According to DFT (r2SCAN), TlBrCl (010) in Fmm2, No. 42 has an ionization energy of 7.20 eV. According to DFT (r2SCAN), MgFeGaO₄ (110) in P4₁22, No. 91 has an ionization energy of 4.94 eV. At the DFT (r2SCAN) level, diamond-cubic Ge (100) in Fd3̄m, No. 227 shows an ionization energy of 4.83 eV. As measured, Ge (Fd-3m) has an ionisation energy of 4.8 eV (vacuum-cleaved surface). At the r2SCAN+rVV10 level, CrSCl (001) in Pmmn, No. 59 shows an ionization energy of 6.80 eV. At the DFT (r2SCAN) level, PbSb2O6-type SrSb₂O₆ (0001) in P3̄1m, No. 162 shows an ionization energy of 4.98 eV. At the DFT (r2SCAN) level, In₅Se₈ (100) in F4̄3m, No. 216 shows an ionization energy of 5.91 eV. At the DFT (r2SCAN) level, Sr₂Y₂O₅ (100) in Cmce, No. 64 shows an ionization energy of 2.25 eV. According to DFT (r2SCAN), the (001) surface of CuGa5Se8 in P-42m has an ionization energy of 5.51 eV. At the r2SCAN+U level, the (10-14) surface of Ni4V2O9 in P-3c1 shows an ionization energy of 6.28 eV. According to DFT (r2SCAN), Cu₂CdSiSe₂S₂ (100) in C2, No. 5 has an ionization energy of 5.03 eV. According to r2SCAN+U, Mg₅ZnO₆ (101̄) in C2/m, No. 12 has an ionization energy of 5.04 eV. At the DFT (r2SCAN) level, Li₂SrGeTe₄ (100) in I4̄2m, No. 121 shows an ionization energy of 5.84 eV.